1. cubic SrTiO3 [Pm-3m]: AM05 orientationally averaged effective hole mass (harmonic average) 1.134 m0
2. RhCuAl$_4$ [Cmmm]: r²SCAN electronic density of states near the Fermi level (within about 0.2 eV) 0.363 states/eV per atom